At the r2SCAN meta-GGA level, ordered Sc₂P₀.₅As₀.₅Bi in P2/m, no. 10 shows a lattice constant a of 6.897 Å, a lattice constant b of 3.984 Å, a lattice constant c of 7.125 Å, a density of 6.307 g/cm³, a mean distance to the nearest neighbour of 2.783 Å and a β of the conventional cell of 108.9 °. At the optPBE-vdW level, SrMnIrAs₂ in F222, no. 22 (ε_[001] = +0.8%, uniaxial) shows a net magnetic moment of 0.00 μB per atom. According to SevenNet-0 (machine-learned potential), Ta₂Ru₄NiPt in P4/mmm, no. 123 (remark: without LO-TO splitting) has a highest zone-center phonon frequency of 204 cm⁻¹. According to rMGGAC, ordered Hg₀.₂Cd₀.₈S in I4̄, no. 82 has a calculated band gap of 1.79 eV. According to HSE06 hybrid DFT, MnMoFe₂As₄ in Pm, no. 6 has a calculated band gap of 0.00 eV. At the SevenNet-0+D3(BJ) (machine-learned potential) level, Cs₂PbF₂Br₄ in C2/m, no. 12 (remark: doubtful: it relaxed to a cell whose proportions differ from the given one's by over 8%; without LO-TO splitting) shows a highest zone-center phonon frequency of 334 cm⁻¹. According to HSE06 hybrid DFT, VWMoPd in P4mm, no. 99 (P4mm configuration, 43% heteroatomic pairs) has a density of states within about 0.4 eV of the Fermi level of 0.492 states/eV per atom. At the optPBE-vdW level, 6H-Ba₄Ta₂O₉ in P6₃/m, no. 176 (remark: doubtful) shows a hole mass (harmonic mean over directions) of 3.256 m_e. At the r2SCAN meta-GGA level, SiSeO in P3₁, no. 144 shows a volume of 19.5 Å³ per atom. According to MACE-MPA-0 (machine-learned potential), MnGe3S2Te2 in R-3m has a lowest optical phonon at the zone centre (negative if imaginary) of -46.16 cm⁻¹. At the r2SCAN meta-GGA level, TaMoV₂GeSi in Pm, no. 6 shows a formation energy of -0.42 eV per atom. At the OFR2 level, Ta₂Se₃ in P2₁/m, no. 11 (ε_[100] = +1.5%, uniaxial) shows a density of states within about 0.2 eV of the Fermi level of 0.419 states/eV per atom.